DFT results

interstitial hydrogen in the (112)[11̄0] symmetrical tilt boundary of θ-phase CuAl₂, 1.21 solute atoms per nm²; RPBE (remark: not checked against measurements; may include another fault beside the boundary; a lower structure may exist); segregation energy from the same sort of site in bulk CuAl2 (negative if bound) (most stable site): -0.05 eV